bare Si(100), with buckled dimers (p(2×2)), surface Si atom (bonded to 3 Si, and to Ga of the adsorbate; 0.2 Å below the adsorbate-free surface's top heavy atom) beside intact adsorbed GaEt3, coverage 0.85 per nm²; HSE06 ΔSCF on r2SCAN+rVV10 geometries (remark: its lab check passed, but had no case like this; at best metastable, as a reacted form is lower); Si 2p3/2 XPS peak position on a binding-energy scale zeroed at the adsorbate-free surface's vacuum level and calibrated with one measured line 103.93 eV; E_B(Si 2p3/2) − E_B(substrate Si 2p3/2) -0.36 eV